Calculated properties

## HfZrO4 [Pc, #7], pair made of a F-for-O substitution and a Ti-for-Hf substitution (F_{O}–Ti_{Hf}), polar orthorhombic phase, Hf and Zr in alternate (001) planes, charge 0, spin 1/2, on the O site with 2 Hf and 1 Zr at a mean 2.11 Å, about C1 symmetry, nucleus: O with 1 Hf at 2.02 Å, 1 Zr at 2.11 Å and 1 Ti at 2.12 Å, 2.12 Å from the atom with the most spin
DD-PBE0 on HSE06 geometries results
¹⁷O Fermi contact term: 2.42 MHz
A_dip(¹⁷O) (A∥ = A_iso + 2A_dip): -2.04 MHz
C_Q(¹⁷O): 1.72 MHz
net spin within the atom's Voronoi cell: 0.016 electrons